| formula | case | theory | remark | result |
|---|---|---|---|---|
| InGaZnO4 (amorphous, surface OH: 6.9 nm⁻²) | band of the Si-O stretch of O bonded to Ga and Si (mixed with the Ga-O stretch of O bonded to Ga and Si; one mode per cell) at the reacting site after the step O-H* + SiMe3(NMe2) → O-SiMe3* + HNMe2, 1.2 nm² cell | rev-vdW-DF2 | one small patch, and a learned potential made the glass; the product may have lower forms | d_avg of the bonds involved in the stretching mode 1.652 Å |
| hydroxylated (-111) surface of monoclinic ZrO2 with 4.5 bridging OH groups per nm² | band of the O-H stretch of OH bonded to Hf and two Zr (one mode per cell) at the reacting site after the step O-HfCl3* + H2O → O-HfCl2(OH)* + HCl (earlier: HfCl4 binds at O-H and loses Cl as HCl), 1.3 nm² cell | DFT (PBEsol) | the product may have lower forms | d_avg of the bonds involved in the stretching mode 0.977 Å |
| bare Co(0001) | band of the Mo-Cl stretch of Cl bonded to Mo (one mode per cell) at the reacting site after the step MoO2Cl2 → MoO2Cl* + Cl*, 0.8 nm² cell | DFT (PBEsol) | the product may have lower forms | d_avg of the bonds involved in the stretching mode 2.258 Å |
| Q³ α-cristobalite SiO2(101) surface (4.9 SiOH nm⁻²) | band of the antisymmetric C-H stretch of CH3 bonded to O (4 modes per cell) at the reacting site after the step O-Hf(OMe)3* + H2O → O-Hf(OH)(OMe)2* + MeOH (earlier: Hf(OMe)4 monomer binds at O-H and loses OMe as MeOH), 1.6 nm² cell | DFT (PBEsol) | the product may have lower forms | d_avg of the bonds involved in the stretching mode 1.106 Å |
| pristine Rh(111) slab | band of the symmetric Mo-O stretch of O bonded to Mo and Rh (one mode per cell) at the reacting site after the step MoO2Cl2 → MoO2Cl* + Cl*, 1.0 nm² cell | rev-vdW-DF2 | the product may have lower forms | d_avg of the bonds involved in the stretching mode 1.771 Å |
| 4H-SiC(0001), with one H on each top Si atom | band of the antisymmetric C-H stretch of CH3 bonded to N (the 3rd highest in wavenumber of 3 such; 6 modes per cell) at the reacting site after the step Si-H* + Hf(NMe2)4 → Si-Hf(NMe2)3* + HNMe2, 1.0 nm² cell | rev-vdW-DF2 | the product may have lower forms | d_avg of the bonds involved in the stretching mode 1.110 Å |
| pristine W(110) slab | band of the antisymmetric W-O stretch of O bonded to Mo and two W (one mode per cell) at the reacting site before the step MoO2Cl* → MoO2* + Cl* (earlier: MoO2Cl2 dissociates at its bond to Cl), 1.1 nm² cell | rev-vdW-DF2 | other bonds also changed, which the equation doesn't show | d_avg of the bonds involved in the stretching mode 2.164 Å |
| hydroxylated α-Al2O3(0001) (15.3 bridging OH/nm²) | band of the O-H stretch of OH bonded to two Al (the lower in wavenumber of 2 such; one mode per cell) at the reacting site before the step O-H* + Si(nPr)Cl3 → O-Si(nPr)Cl2* + HCl, 1.4 nm² cell | r²SCAN+rVV10 | - | d_avg of the bonds involved in the stretching mode 0.961 Å; Cartesian interatomic force constant along the bond 49.2 eV/Å² |
| clean β-Si3N4(0001) slab | band of the symmetric C-H stretch of CH3 bonded to N (one mode per cell) at the reacting site after the step SiMe3(NMe2) → SiMe3* + NMe2*, 1.5 nm² cell | rev-vdW-DF2 | the product may have lower forms | d_avg of the bonds involved in the stretching mode 1.107 Å |
| pristine Au(111) slab | band of the antisymmetric Si-C stretch of CH3 bonded to Si (mixed with the rock of CH3 bonded to Si; one mode per cell) at the reacting site after the step SiMe3(NMe2) → SiMe3* + NMe2*, 1.2 nm² cell | DFT (PBEsol) | the real surface's full reconstruction is left out; the product may have lower forms | d_avg of the bonds involved in the stretching mode 1.877 Å |
| Ge(100)-2×1 saturated with one SH and one H per dimer (SH groups aligned on one side of the row) | band of the S-H stretch of weakly hydrogen-bonded SH bonded to Ge (one mode per cell) at the reacting site after the step S-H* + SiMe3(NMe2) → S-SiMe3* + HNMe2, 1.3 nm² cell | r²SCAN+rVV10 | the product may have lower forms | d_avg of the bonds involved in the stretching mode 1.353 Å; Cartesian interatomic force constant along the bond 23.2 eV/Å²; H-bond contact distance between H and S 2.66 Å |
| bare (110) facet of InAs | band of the antisymmetric Si-C stretch of CH3 bonded to Si (mixed with the rock of CH3 bonded to Si; one mode per cell) at the reacting site after the step SiMe3(NMe2) → SiMe3* + NMe2*, 1.6 nm² cell | rev-vdW-DF2 | the product may have lower forms | d_avg of the bonds involved in the stretching mode 1.881 Å |
| pristine Mo(110) slab | band of the symmetric C-H stretch of CH3 bonded to C (2 modes per cell) at the reacting site after the step SiH3(NiPr2) → SiH3* + NiPr2*, 1.1 nm² cell | DFT (PBEsol) | the product may have lower forms | d_avg of the bonds involved in the stretching mode 1.103 Å |
| hexagonal La2O3(0001) hydroxylated to 10.0 OH groups per nm² | band of the O-H stretch of OH bonded to three La (the lower in wavenumber of 2 such; one mode per cell) at the reacting site before the step O-H* + O-HfCl3* → (O)2HfCl2* + HCl (earlier: HfCl4 binds at O-H and loses Cl as HCl), 1.2 nm² cell | rev-vdW-DF2 | one of several forms of this termination | d_avg of the bonds involved in the stretching mode 0.975 Å |
| bare (110) facet of GaAs | band of the Ga-N stretch of N bonded to two C and Ga (mixed with the motion of the slab's own bonds; skeletal bend at N bonded to two C and Ga; the lower in wavenumber of 2 such; one mode per cell) at the reacting site after the step SiMe3(NMe2) → SiMe3* + NMe2*, 1.4 nm² cell | r²SCAN+rVV10 | the product may have lower forms | d_avg of the bonds involved in the stretching mode 1.873 Å; Cartesian interatomic force constant along the bond 14.1 eV/Å²; relative weight of the specified vibration in the band 35 % |
| otherwise H-passivated Si(001)-(2×1) surface | band of the symmetric Ge-H stretch of GeH3 bonded to Ge (one mode per cell) at the reacting site after the step Ge2H6(g) → Ge2H5* + H* (at the two atoms of one dimer (bare Si and bare Si)), 2.4 nm² cell | DFT (PBEsol) | the product may have lower forms | d_avg of the bonds involved in the stretching mode 1.537 Å |
| Ru(0001), with a quarter layer of O in hcp hollows (2×2) | band of the Hf-N stretch of N bonded to two C and Hf (mixed with the rock of CH3 bonded to N; the higher in wavenumber of 2 such; one mode per cell) at the reacting site after the step Hf(NMe2)4 → Hf(NMe2)3* + NMe2*, 1.0 nm² cell | rev-vdW-DF2 | the product may have lower forms | d_avg of the bonds involved in the stretching mode 2.066 Å |
| HfO2 (amorphous, surface OH: 6.7 nm⁻²) | band of the symmetric Mo-O stretch of O bonded to Hf and Mo (mixed with the bend of OH bonded to two Hf; 2 modes per cell) at the reacting site after the step O-H* + MoO2Cl2 → O-MoO2Cl* + HCl, 1.2 nm² cell | rev-vdW-DF2 | one small patch, and a learned potential made the glass; the product may have lower forms | d_avg of the bonds involved in the stretching mode 1.796 Å |
| pristine Ir(111) slab | band of the antisymmetric Si-F stretch of F bonded to Si (the lower in wavenumber of 2 such; one mode per cell) at the reacting site before the step F* + SiF3* → SiF4 (earlier: SiF4 dissociates at its bond to F), 1.0 nm² cell | r²SCAN+rVV10 | - | d_avg of the bonds involved in the stretching mode 1.592 Å; Cartesian interatomic force constant along the bond 29.0 eV/Å² |
| hydroxylated MgO(111), bridging OH density 13.1/nm² | band of the O-H stretch of hydrogen-bonded OH bonded to three Mg (the higher in wavenumber of 2 such; one mode per cell) at the reacting site after the step O-H* + Hf(NMe2)4 → O-Hf(NMe2)3* + HNMe2, 0.9 nm² cell | DFT (PBEsol) | the product may have lower forms | d_avg of the bonds involved in the stretching mode 0.984 Å |
| bare anatase TiO2(101) | band of the Mo-O stretch of O bonded to Mo (one mode per cell) at the reacting site after the step MoO2Cl* → MoO2* + Cl* (earlier: MoO2Cl2 dissociates at its bond to Cl), 1.2 nm² cell | DFT (PBEsol) | the product may have lower forms | d_avg of the bonds involved in the stretching mode 1.678 Å |
| (10-10) face of AlN whose topmost Al atoms each carry one NH2 and whose topmost N atoms each carry one H | band of the Al-N stretch of NH2 bonded to Al and Hf (2 modes per cell) at the reacting site after the step N-H* + N-Hf(NH2)3* → (N)2Hf(NH2)2* + NH3 (earlier: HfCl4 binds at N-H and loses Cl as HCl, then NH3 replaces the grafted group's Cl with NH2, releasing HCl (three times)), 0.9 nm² cell | rev-vdW-DF2 | the product may have lower forms | d_avg of the bonds involved in the stretching mode 1.897 Å |
| pristine Cu(111) slab | band of the antisymmetric C-H stretch of CH3 bonded to N (2 modes per cell) at the reacting site after the step SiMe3(NMe2) → SiMe3* + NMe2*, 0.9 nm² cell | DFT (PBEsol) | the product may have lower forms | d_avg of the bonds involved in the stretching mode 1.111 Å |
| bare (100) facet of TiN | band of the Ti-N stretch of N bonded to Mo and five Ti (one mode per cell) at the reacting site after the step MoO2Cl2 → MoO2Cl* + Cl*, 1.2 nm² cell | r²SCAN+rVV10 | the product may have lower forms | d_avg of the bonds involved in the stretching mode 2.194 Å; Cartesian interatomic force constant along the bond 2.5 eV/Å²; relative weight of the specified vibration in the band 51 % |
| hydroxylated bixbyite Y2O3(111), with 3.1 bridging OH per nm² | band of the antisymmetric Mo-O stretch of O bonded to Mo and Y (2 modes per cell) at the reacting site after the step O-H* + MoO2Cl2 → O-MoO2Cl* + HCl, 1.9 nm² cell | DFT (PBEsol) | the product may have lower forms | d_avg of the bonds involved in the stretching mode 1.734 Å |
| pristine Al(111) slab | band of the symmetric N-C stretch of CH3 bonded to N (one mode per cell) at the reacting site before the step SiMe3* → SiMe2* + Me* (earlier: SiMe3(NMe2) dissociates at its bond to NMe2), 1.1 nm² cell | r²SCAN+rVV10 | - | d_avg of the bonds involved in the stretching mode 1.474 Å; Cartesian interatomic force constant along the bond 17.3 eV/Å² |